{"formula": "hexagonal GaN", "sg": "P6_3mc", "case": "beryllium on the gallium site at the undissociated basal-plane screw dislocation, Burgers vector 1/3⟨11-20⟩, line along ⟨11-20⟩, core structure: shuffle set, in the middle of a six-membered ring, one defect per 12.7 Å of line", "xc": "DFT-r2SCAN", "shortest interatomic distance from Be in the bulk crystal (charge state -1) [Å]": 1.82, "Löwdin partial charge of Be in the bulk for the -1 charge state [e]": 1.56}